DFT-PBEsol gives In2Al3P5 (space group Imm2) a ΔEf of -0.4 eV per atom.
PET-OMat-S (machine-learned potential) gives Al6As5P (space group Cm) a ΔEf of -0.5 eV per atom.
r²SCAN+D3(BJ) gives a 2D sheet of Ga2SeS (space group R3m) (1L) (remark: doubtful: it includes the strain energy of another functional's geometry) a ΔEf of -0.7 eV per atom.
PBE+D4 gives CSi3 (space group R3m) (remark: doubtful: it includes the strain energy of another functional's geometry) a ΔEf of 0.2 eV per atom.
r²SCAN+D3(BJ)-ATM gives a 2D sheet of Zr2S2SeTe (space group Pm) (1L) a ΔEf of -1.5 eV per atom.
AM05 gives SnGe2SeTe2 (space group P3m1) (remark: doubtful: it includes the strain energy of another functional's geometry) a ΔEf of -0.2 eV per atom.
r²SCAN+rVV10 predicts that CoWP (space group Pnma) (remark: doubtful: it includes the strain energy of another functional's geometry) has a ΔEf of -0.4 eV per atom.
r²SCAN+D3(BJ) predicts that InGaS2 (space group P3m1) (remark: doubtful: it includes the strain energy of another functional's geometry) has a ΔEf of -0.7 eV per atom.